Calculated properties

Calculations on an AlCr₄Te₈(100) slab in F4̄3m, no. 216 with r2SCAN yield a non-dissociative CH₄ adsorption energy with the r2SCAN functional of -0.06 eV.

With HSE06, we obtain for CaMg₅P₄ in P3̄m1, no. 164 an average volume per atom of 20 Å³/atom.

With HSE06, we obtain for MnSnTeO₆ in P321, no. 150 a theoretical direct gap Eg^dir of 2.43 eV, a calculated density of 6.13 g/cm³ and an energy above the lowest-energy combination of other phases of -12 meV/atom.

Calculations on AgZn₃GaS₅ in C222₁, no. 20 with r2SCAN yield a calculated density of 4.37 g/cm³, an energy above the lowest-energy combination of other phases of 19 meV/atom and a crystal binding energy relative to isolated atoms of 3.31 eV atom⁻¹.

With RPBE, we obtain for a HfIn(101) slab in P4/mmm, no. 123 a RPBE adsorption energy of H of -0.62 eV, an OH adsorption energy (RPBE) of -1.42 eV and a difference in adsorption energy (H minus OH) calculated with the RPBE functional of 0.79 eV.

With r2SCAN, we obtain for SrAu₂F₈ in I422, no. 97 a B0 of 32 GPa.

Calculations on Cs₈K₈Pb₁₅PdCl₄₈ in P1, no. 1 with r2SCAN+rVV10 yield a B0 of 24 GPa.

With HSE06, we obtain for Cu₂CdGeTe₂S₂ in C2, no. 5 a theoretical bandgap of 1.1 eV.

Calculations on a Sm₂Pd₅Cu₅(011) slab in Cmmm, no. 65 with r2SCAN yield a work function of 4.2 eV.

Calculations on ordered YTe₀.₈Se₀.₂ in I4/m, no. 87 with r2SCAN+rVV10 yield a magnetic moment of 0.0 μB per atom.

Calculations on a Heusler Co₂ZnGe(110) slab with r2SCAN yield a ΔE_O* (r2SCAN) of -0.129 eV.

With r2SCAN+rVV10, we obtain for ScTaC₂ in R3̄m, no. 166 a shear modulus of elasticity of 191 GPa and a Young's modulus of elasticity of 456 GPa.

With r2SCAN, we obtain for P at an interstitial site in Ni₁₃Pt₂ in P1̄, no. 2 (remark: with one Ni atom pushed out of its site, with the framework broken) an E_bind (single P interstitial) of 2.05 eV.

With the study of adsorption in HSE06+D4 (starting from r2SCAN's structures), we obtain for an AgZnGaTe₃(010) slab in Cm, no. 8 an E_ads(O) from HSE06+D4 of 1.62 eV, an E_ads(S) from HSE06+D4 of 0.31 eV and an E_ads(O) − E_ads(S) (HSE06+D4) of 1.312 eV.

Calculations on Sr₁₆ErSc₁₅O₄₀ in Cm, no. 8 with r2SCAN yield an average volume per atom of 15 Å³/atom.

Calculations on the (110) surface of NiV2Te2O10 in P-1 with r2SCAN yield a non-dissociative CH₄ adsorption energy with the r2SCAN functional of -0.10 eV.

With r2SCAN, we obtain for Cu₂As₂O₇ in C2/c, no. 15 a B0 of 77 GPa.

With r2SCAN, we obtain for Li₄Ca₃Si₂N₆ in C2/m, no. 12 an average volume per atom of 11 Å³/atom.

Calculations on a SrNb₂O₄(001) slab in Pbcm, no. 57 (against: GaN) with band alignment (HSE06, as a correction to r2SCAN) yield a barrier height for electron injection from GaN (HSE06) of 1.65 eV, a HSE06 valence band offset (hole barrier) from GaN of -2.99 eV and a HSE06 min(CBO, VBO) vs. GaN of -2.99 eV.

Calculations on Sc₂Ti₂N₃ in C2/m, no. 12 with r2SCAN yield a B0 of 190 GPa.

With HSEsol, we obtain for Bi₇V₈ReO₃₂ in P1, no. 1 a formation enthalpy of -2.0 eV atom⁻¹.

With r2SCAN, we obtain for GaAlSb2 in R3m (remark: no self-trapped carrier was found) a self-trapped hole (STH) binding energy of 0.00 eV.

Calculations on a La₂W₁₉O₅₇(111̄) slab in P1̄, no. 2 with r2SCAN yield a surface energy γ of 1.2 J/m².

With r2SCAN+rVV10, we obtain for Ag₆MgS₄ in P4₂/nmc, no. 137 a calculated density of 5.86 g/cm³, an energy above the lowest-energy combination of other phases of 60 meV/atom and a crystal binding energy relative to isolated atoms of 3.34 eV atom⁻¹.